{"formula": "monoclinic ZrTi₃SSe₇", "sg": "Cm", "xc": "r²SCAN+rVV10", "density [g/cm³]": 5.000, "mean distance to the nearest neighbour [Å]": 2.541, "lattice constant a [Å]": 25.08, "lattice constant b [Å]": 3.596, "lattice constant c [Å]": 6.225, "β of the conventional cell [°]": 104.2}
{"formula": "CrMn2Co", "sg": "Fm-3m", "case": "+2.4% biaxial strain in the (110) plane", "xc": "DFT-r2SCAN", "mean in-plane stress, positive in tension [GPa]": 2.334}
{"formula": "YPd5Al4", "sg": "P4/mmm", "case": "+1.5% uniaxial strain along [100], other dimensions held", "xc": "DFT-r2SCAN", "mean distance to the nearest neighbour [Å]": 2.678, "shortest distance from Pd to its first shell of neighbours [Å]": 2.613, "longest distance from Pd to its first shell of neighbours [Å]": 3.155}
{"formula": "rhombohedral ZrTiNi₂Si₂", "sg": "R3m", "case": "fixed ZrTiPt₂Si₂ cell", "xc": "DFT-PBEsol", "elastic constant C33 [GPa]": 153.5, "elastic constant C44 [GPa]": 58.68, "Poisson's ratio (Hill average)": 0.177, "longitudinal speed of sound in a polycrystal [km/s]": 5.627, "transverse speed of sound in a polycrystal [km/s]": 3.524, "elastic Debye temperature [K]": 444.2}
{"formula": "Ga2Al4AsSb5", "sg": "P3m1", "xc": "GAM", "bulk modulus [GPa]": 44}
{"formula": "orthorhombic RhCo₂Ni", "sg": "Pmm2", "case": "under biaxial strain of +1.5% in the (001) plane, other dimensions fixed", "xc": "MACE-MPA-0 (machine-learned potential)", "energy relative to the unstrained cell [meV/atom]": 7.911, "mean in-plane stress, positive in tension [GPa]": 6.780}
{"formula": "orthorhombic Bi₂WO₆", "sg": "Aea2", "case": "-3% isotropic strain within the (001) plane", "xc": "GAM", "computed smallest direct gap [eV]": 2.211}
{"formula": "rock-salt CaO", "sg": "Fm3̄m", "case": "-1.2% isotropic strain within the (110) plane", "xc": "DFT-PBEsol", "hole mass (harmonic mean over directions) [m_e]": 0.843, "energy relative to the unstrained cell [meV/atom]": 3.389, "mean in-plane stress, positive in tension [GPa]": -3.088}
{"formula": "orthorhombic ScI₃", "sg": "Cmcm", "xc": "HSE06+D3", "computed smallest direct gap [eV]": 2.679, "energy relative to the P63/m structure [meV/atom]": -13.80}
{"formula": "LT-TiPtGe", "case": "+2.4% [001]/[110] shear strain", "xc": "DFT-HSE06", "computed band gap [eV]": 1.6}
{"formula": "trigonal CsKNaSb", "sg": "P3̄m1", "xc": "DFT (LDA)", "hole mass (harmonic mean over directions) [m_e]": 0.782}
{"formula": "tetragonal PtPd₃Ni₄", "sg": "I4/mmm", "case": "-1.5% isotropic strain within the (001) plane", "xc": "DFT-PBEsol", "density of states within about 0.2 eV of the Fermi level [states/eV per atom]": 1.542, "spin polarisation near the Fermi level [%]": -68.49, "largest spin moment on one atom [μB]": 0.742, "energy relative to the unstrained cell [meV/atom]": 4.435, "mean in-plane stress, positive in tension [GPa]": -3.773}
{"formula": "tetragonal Mg₃TiRh₄", "sg": "P4/mmm", "case": "uniaxial strain ∥ [001]: +3.6%", "xc": "DFT-HSE06", "density of states within about 0.2 eV of the Fermi level [states/eV per atom]": 0.261}
{"formula": "orthorhombic tridymite (SiO₂)", "sg": "C222₁", "case": "uniaxial strain ∥ [100]: +1%", "experiment": "SiO2 (amorphous): electron mass = 0.5 m_e (film, tunnelling effective mass, thermally grown thin oxide, Fowler-Nordheim tunnelling)", "xc": "MS-B86bl", "mean electron mass [electron masses]": 0.57}
{"formula": "tetragonal Ba₂RuN₂", "sg": "I4/mmm", "xc": "DFT-PBEsol", "volume [Å³ per atom]": 22}
{"formula": "tetragonal C₅H₁₂O₄", "sg": "I4̄", "xc": "HSE06+D3", "computed band gap [eV]": 6.9}